DFT results

Task: estimate the HSE06 result for ZnF2 [Cmce].
Answer: calculated bandgap energy 6.53 eV
In experiments on ZnF2 (P42/mnm), the band gap is 7.0 eV.

Task: estimate the r²SCAN+rVV10 shifted to the HSE06 gap result for C32H30CoN2O10 [P-1, triclinic].
Answer: n_∞ 1.66, optical dielectric constant 2.74, real part of the complex refractive index at 589 nm 1.68, Δn (long-wavelength limit) 0.147, optical anisotropy Δn (589 nm) 0.160 and Abbe number 41

Task: estimate the HSE06 result for Cs4PuF10 [I4/m].
Answer: calculated bandgap energy 0.00 eV

Task: estimate the r2SCAN result for Sr2Pd6SiSb [C2/m].
Answer: reflectivity at 450 nm 51 %, reflectivity at 550 nm 50 %, reflectivity at 633 nm 50 % and reflectivity at 650 nm 50 %